Calculated properties

tin chloride SnCl4 (P2/c, monoclinic)
functional: PBE+D3(BJ)
m_e*: 0.76 m_e

intermetallic Fe5Co3Pt2 (R-3m, rhombohedral)
functional: PET-OMat-S (machine-learned potential)
E_f: -0.04 eV per atom